Calculated properties

Task: estimate the rev-vdW-DF2//r²SCAN+rVV10 result for the reaction Zr(NMe2)4 → C8H23N4Zr* + H* (by C-H scission, on the surface's metal atoms; Zr(NMe2)4 = tetrakis(dimethylamido)zirconium) at a full inhibitor layer of aniline (bound by aniline → C6H6N* + ½ H2; 4.5 per nm²) on TiN(100) (clean surface) (1.78 nm² surface unit cell) (remark: not checked against measurements; a higher saddle may lie on the way; an unconfirmed saddle; its electronic state is in doubt).
Answer: energy barrier with respect to the adsorbed state 3.17 eV

Q: What does PBEsol ΔSCF on r²SCAN+rVV10 geometries give for a Cl atom (bonded to Hf, and to Hf of the surface; accepting an H bond from O; one of 2 alike) of intact adsorbed HfCl4 on hydroxylated monoclinic HfO2(-111), with 2.3 terminal OH and 2.3 bridging OH per nm² (coverage 0.76 per nm²) (remark: not checked against measurements; partly dissociated, with a bond stretched by over 18%; at best metastable, as a reacted form is lower; a bond of the surface opens)?
A: The ΔBE(Cl 2p3/2) vs. Cl bonded to Hf in HfCl$_4$(g) is -2.39 eV.

Task: estimate the r2SCAN result for the Ir (310) surface (Fm$\bar{3}$m) (outermost Ir atom of a relaxed 1×1 slab, thickness 15.8 Å, interlayer spacing 0.61 Å at the cleavage plane).
Answer: out-of-plane displacement Δz from the bulk site (positive outward) -0.18 Å, in-plane displacement from the bulk position 0.02 Å, net Bader charge -0.07 e and minimum Ir-Ir distance 2.581 Å

Q: What does rev-vdW-DF2 give for *CH$_3$C(CH)CH$_3$ → *CH$_3$C(C)CH$_3$ + *H over Ru(10$\bar{1}$5) (remark: not checked against measurements)?
A: The reaction energy at infinite separation of the adsorbed species is -0.55 eV.

Task: estimate the PBEsol (partly with r²SCAN force constants) + Boltzmann transport (3- and 4-phonon and isotope scattering) result for c-BN (RTA, 300 K).
Answer: MFP at the 10% point of the phonon thermal conductivity accumulation function 77 nm, MFP at the 50% point of the phonon thermal conductivity accumulation function 310 nm and MFP at the 90% point of the phonon thermal conductivity accumulation function 4900 nm

Task: estimate the r2SCAN result for a Zn atom (bonded to 4 O; 2.90 Å from the defect) at interstitial H (charge +1; as a hydroxyl; nearest metals Zn at 2.4 Å, In at 2.7 Å, In at 2.9 Å, Zn at 2.9 Å and In at 2.9 Å) in amorphous InGaZnO$_4$ (remark: such values missed their lab check; a learned potential made the glass; includes a lasting rearrangement of the glass).
Answer: ⁶⁷Zn quadrupole coupling C_Q (eQV_zz/h) 12.6 MHz and quadrupole asymmetry parameter η 0.58

Q: What does r2SCAN give for vacancy-compensated Sr-doped Pca2₁ ZrO$_2$, Sr on 3.12% of cation sites and vacancies on 1.56% of O sites (epitaxially strained to the (001) plane of the polar phase at -3% biaxial strain, in its own lowest-energy orientation, single Zr$_{31}$SrO$_{63}$ SQS) (remark: not checked against measurements)?
A: The shortest pseudocubic lattice parameter is 4.925 Å, the middle pseudocubic lattice parameter is 5.138 Å and the longest pseudocubic axis is 5.355 Å.

Q: What does PBEsol ΔSCF on r²SCAN+rVV10 geometries give for a Cl atom (bonded to Zr; accepting an H bond from O; one of 4 alike) of intact adsorbed ZrCl4 on silylated SiO$_2$ (α-cristobalite, (101) face) with 2.4 –OSi(CH₃)₃ and 2.4 residual OH per nm² (surface coverage 0.61 nm⁻²) (remark: not checked against measurements; one of several forms of this termination)?
A: The ΔBE(Cl 2p3/2) vs. Cl bonded to Zr in ZrCl$_4$(g) is -1.99 eV.

Task: estimate the r2SCAN result for an O atom (bonded to 3 In and 1 Ga; 3.37 Å from the defect) at interstitial H (charge -1; as a hydroxyl; nearest metals In at 2.5 Å, In at 2.5 Å, In at 2.8 Å, In at 3.0 Å and In at 3.1 Å) in amorphous In-Ga-O with In:Ga = 3:1 (remark: such values missed their lab check; a learned potential made the glass; it may ionize in a larger cell; metals trap two of the electrons, and in HSE06 such forms are almost never as stable as charge +1; includes a lasting rearrangement of the glass).
Answer: ¹⁷O quadrupolar coupling constant C_Q -3.92 MHz and quadrupole asymmetry parameter η 0.44

Q: What does r²SCAN+rVV10//rev-vdW-DF2 give for *CH$_3$C(O)CHCCH → *CH$_3$CCHCCH + *O over Mo(321) (remark: not checked against measurements)?
A: The reaction energy at infinite separation of the adsorbed species is -1.56 eV.

Q: What does DD-PBE0 on HSE06 geometries give for a Co interstitial ($\mathrm{Co_{i}}$) in diamond cubic Si (Fd$\bar{3}$m) (charge +1, spin 1, about Td symmetry, nucleus: Si with 4 Si at 2.35 to 2.36 Å, 4.73 Å from the atom with the most spin, mean of 4 alike) (remark: the isotropic part lacks core polarization)?
A: The A$_{iso}$(²⁹Si) is 0.56 MHz and the axial spin-dipolar term b of the ²⁹Si A-tensor (A∥ = a$_{iso}$ + 2b) is -0.14 MHz.

Task: estimate the RPBE ΔSCF on r²SCAN+rVV10 geometries result for a Cl atom (bonded to Si of the surface) of reacted SiH3Cl (split into SiH3 (on Ni and Si) and Cl (on Si)) on clean NiSi(010) (Pnma setting, b the shortest axis) (surface coverage 0.89 nm⁻²) (remark: not checked against measurements; the thin slab distorts; the surface is metastable, as it has a lower form; other products may be lower).
Answer: Cl 2p3/2 core-level shift (CLS) from Cl bound to Si in gas-phase SiH$_3$Cl after conversion to the vacuum scale by adding the adsorbate-free surface's work function -2.93 eV

Q: What does PBEsol on rescaled r²SCAN geometries give for a free-standing 1.3 nm thick (0001) film of TaN (P-6m2) (9 atomic layers, both faces Ta-terminated) (remark: functionals differ widely on its moments)?
A: The DOS at E$_F$ is 0.318 states/(eV atom).

Task: estimate the r²SCAN+rVV10 result for HF adsorbed on hydroxylated wurtzite ZnO(0001), with 5.6 bridging OH per nm² (coverage 0.92 per nm², intact) (remark: the slab has an unscreened polarization field; at best metastable, as a reacted form is lower in r2SCAN+rVV10).
Answer: length of the shortest adsorbate-to-surface H-Zn bond 2.20 Å, shortest H···O hydrogen-bond distance (adsorbate F-H donor) 1.54 Å and largest F-H bond length change upon adsorption 0.064 Å

Task: estimate the r²SCAN+rVV10 result for GeH4 adsorbed on hydroxylated bixbyite Y2O3(111), with 3.1 bridging OH per nm² (coverage 0.52 per nm², intact).
Answer: length of the shortest adsorbate-to-surface H-Y bond 2.73 Å and largest Ge-H bond length change upon adsorption 0.006 Å

Q: What does PBE0-D3(BJ) give for the gas-phase reaction PF3 + NH3 → PF2(NH2) + HF (remark: not checked against measurements)?
A: The ΔrH(298 K) is 42.1 kJ mol⁻¹ and the ΔS$_{rxn}$ at 298 K and 1 bar is 8 J/(mol K).